DFT results

Formula, Symmetry, Functional, Remark, Formation enthalpy [eV per atom]
Zr2TiWSi4 (zirconium titanium tungsten silicide), "Pmm2, No. 25", optB88-vdW, doubtful: it includes the strain energy of another functional's geometry, -0.34
hexagonal BaZrSe3, P63/mmc, PET-OMAD-S (machine-learned potential), -, -1.62
Hf3CrN4 (hafnium chromium nitride), "Pm-3m, No. 221", SevenNet-l3i5 (machine-learned potential), -, -1.44
Cs2SiBrI5, I4mm, PBEsol, -, -1.11
Ge6C5, "C2/m, No. 12", MACE-MPA-0 (machine-learned potential), -, 1.08
ZrRuNiSi2 (zirconium ruthenium nickel silicide), "I-4m2, No. 119", PBE, -, -0.79
HfSi3O8, P3, PBEsol, -, -2.98
HfVO4, I41md, PBEsol, -, -2.98